Calculated properties

Ni2Co3Mn3 in No. 99; DFT-LDA (remark: doubtful); total magnetic moment per atom 0.56 μ_B/atom
wurtzite aluminum antimonide, -1% biaxial strain in the (10-10) plane; DFT (PBE); strain energy per atom 2.026 meV atom⁻¹; average in-plane stress (σxx + σyy)/2 (tensile > 0) -1.060 GPa
LiNa4F5 in No. 166; WC; E_f -2.82 eV atom⁻¹
MnCdSb2 in No. 129; PET-OMat-S (machine-learned potential); E_f 0.18 eV atom⁻¹
Hf2SrBaO6 in No. 123, +2% uniaxial strain along [110]; PET-OMAD-S+D3(BJ) (machine-learned potential); average volume per atom 13.9 Å³/atom
TaScSr2O6 in No. 123; DFT (PBE) (remark: doubtful: it includes the strain energy of another functional's geometry); E_f -3.14 eV atom⁻¹
Na4B2O5 in No. 15, +1% biaxial strain in the (100) plane; HSE06@PBE; theoretical minimum vertical band gap 5.325 eV
δ-Ga3Ni5; DFT (PBEsol) (remark: doubtful: it includes the strain energy of another functional's geometry); E_f -0.41 eV atom⁻¹